Crystal; Symmetry; Method; Bulk modulus B [GPa]; measured
cubic K2TeCl6; Fm-3m; MACE-MPA-0 (machine-learned potential); 9; -
hexagonal InGa2P3; P63mc; DFT (PBE); 69; -
CuIr; P4/mmm; DFT (PBEsol); 260; -
trigonal ordered ZnS0.5Te0.5; P3m1; DFT (PBEsol); 60; -
orthorhombic ordered Hf0.5Ti0.5C; Pmmn; PET-OMAD-S (machine-learned potential); 244; -
Al3P2As; P3m1; PET-MAD-S 1.6 (machine-learned potential); 75; -
rock salt LaAs; -; DFT (PBE); 67; bulk modulus 92 GPa
rhombohedral ScAlO3; R32; SevenNet-l3i5 (machine-learned potential); 196; ScAlO3 (orthorhombic perovskite, Pnma): bulk modulus 218 GPa (298 K)